Simulation summary

[MACE-MPA-0 (machine-learned potential)] KLaTi₂O₆ (potassium lanthanum titanium oxide) (#121): maximum zone-centre vibrational frequency of the computational cell = 784.4 cm-1